MACE-MPA-0 (machine-learned potential) gives tetragonal Cd4MgO5 [I-4] a cell volume per atom of 15.9 A^3/atom.
BLYP gives hexagonal AgTi4C2Sb [P-6m2] (remark: doubtful: it includes the strain energy of another functional's geometry) a ΔE_f of -0.58 eV/atom.
DFT-LDA predicts that orthorhombic SnAuSb2 [Cmmm] has a minimum optical phonon frequency ω_min at the Γ point (imaginary modes negative) of 64.76 cm^-1.
DFT (PBEsol) gives cubic Ba6GeO8 [Fm-3m] (remark: without LO-TO splitting) a top zone-centre optical mode of 451 cm^-1.
DD-r2SCANH gives monoclinic ZnSiPAs [Cc] a calculated band gap of 1.90 eV.
PET-OMAD-S (machine-learned potential) gives rhombohedral CdPb3S2Se2 [R3m] a Voigt–Reuss–Hill shear modulus of 19.92 GPa, a modulus of elasticity (Hill average) of 53.37 GPa, an elastic stiffness constant C11 of 76.19 GPa, an elastic stiffness constant C12 of 40.68 GPa, an elastic stiffness constant C13 of 47.02 GPa and an elastic stiffness constant C33 of 77.54 GPa.
DFT (PBEsol) gives ScZn2SbS3O3 [P1] (remark: doubtful: the cell and its end members may not have kept one structure) an E_mix (ref. ScZn2SbO6 and ScZn2SbS6, both R3) of 53.65 meV/atom.
r2SCAN+D3(BJ)-ATM predicts that wurtz-stannite Cu2MgSiSe4 (uniaxial strain ∥ [010]: -2.4%) has a calculated E_g (direct) of 1.437 eV.
hybrid DFT (HSE06) predicts that tetragonal K3CsH4 [I4/mmm] ((001) plane strained biaxially by +2.4%, remaining dimensions unchanged) has a calculated E_g (direct) of 3.616 eV.
r2SCAN+D3(BJ) predicts that tetragonal WMoV2O10 [P-4] (remark: not the ground state) has a crystallographic density D_x of 4.957 g/cm^3, a mean NN distance of 1.720 Å, a lattice constant a of 6.550 Å, an average distance between Mo and its 4 nearest neighbours of 1.765 Å and an average distance between W and its 4 nearest neighbours of 1.773 Å.
hybrid DFT (HSE06) predicts that Ba2TiTaO6 [Fm-3m] has a ΔE_f of -3.12 eV/atom.
DFT (r2SCAN) gives tetragonal AlGa2In2Sb5 [I-4m2] (remark: without LO-TO splitting) a top zone-centre optical mode of 320 cm^-1.